InGaZnO₄ in the amorphous state, O atom (bonded to 2 In, 1 Ga and 1 Zn at 1.94 to 2.24 Å), pristine structure from quench run 1 / r2SCAN (remark: such values missed their lab check; a learned potential made the glass) / ¹⁷O NMR quadrupolar coupling parameter C_Q: -1.67 MHz / EFG asymmetry parameter η: 0.36